Simulation summary

AlB7P8 [Imm2]
functional: PBE+D3(BJ)
density ρ: 2.256 g cm⁻³
mean nearest-neighbor separation: 1.881 angstrom
unit-cell edge length a: 3.270 angstrom
lattice constant b: 27.38 angstrom
length of lattice vector c: 5.763 angstrom
P-site bond distance averaged over the first neighbor shell: 1.884 angstrom